Calculated properties

AlTaN2O (space group Cc), neutral N vacancy (next to 1 Al and 2 Ta), 40-atom cell, from the pure elements | SevenNet-0 (machine-learned potential) | formation energy E_f: 4.85 eV
Ba2ZnWO6 (space group Fm-3m, #225), Zn_W^0 defect, 40-atom cell, from the pure elements | LDA (remark: doubtful: it includes the strain energy of another functional's geometry) | formation energy E_f: 10.76 eV
Mo4S4Se3Te (space group P3m1, #156), Se_S^0 defect (site 4 of 4), 36-atom cell, from the pure elements | MACE-MPA-0+D3(BJ) (machine-learned potential) | formation energy E_f: 0.37 eV
Sc2InGaN4 (space group R-3m, #166), V_Sc^0 defect, 32-atom cell, from the pure elements | PET-OMat-S (machine-learned potential) | formation energy E_f: 8.20 eV